Calculated properties

bare Mo(110) surface versus a methylated amorphous SiO₂ surface used to model SiOCH, with 2.8 Si-CH₃ and 1.4 OH per nm², initial uptake of bis(ethylcyclopentadienyl)ruthenium after the inhibitor pyridine (100 Pa; a layer with a one-molecule gap in each cell wherever it stays), precursor pressure at the surface 10 Pa by transition-state theory on r2SCAN+rVV10 (no better than guessing on published processes) (remark: this method missed its lab check on sticking probabilities; first steps on ideal surfaces, not a film's selectivity; one patch of a glass that a learned potential made; the slab may have a lower form; this approach missed its lab check on selectivity; uptake on Mo(110) may be too high; uptake on SiOCH may be too high) → log10 uptake rate on Mo(110) minus log10 uptake rate on SiOCH at 250 °C 12.6, log10 uptake rate on Mo(110) minus log10 uptake rate on SiOCH at 350 °C 9.7